crystal  symmetry  system  functional  remark  result
Ti2TaCu3  Pmmm  on the lattice of Ti2TaAl3  HSE06 hybrid DFT  -  D(E) averaged from about 0.2 eV below to about 0.2 eV above EF 0.915 states/eV per atom
Ti₃Ru₂Ir  P4/mmm, No. 123  -  HSE06 hybrid DFT  -  D(E) averaged from about 0.2 eV below to about 0.2 eV above EF 0.411 states/eV per atom
Pt₂Cu₅Ni  I4/mmm, No. 139  (100) in-plane biaxial strain of +2%  HSE06 hybrid DFT  doubtful: the average over energy may be far from the value at the Fermi level itself, and can even change the other way  D(E) averaged from about 0.2 eV below to about 0.2 eV above EF 0.364 states/eV per atom
FeIr₂Rh  I-4m2, No. 119  pressure: 4 GPa  r2SCAN meta-GGA  -  D(E) averaged from about 0.2 eV below to about 0.2 eV above EF 0.696 states/eV per atom; average vF 4.052 10⁵ m/s; spin polarisation in the vicinity of the Fermi level 7.61 %; largest single-site spin moment (m_max) 3.232 μ_B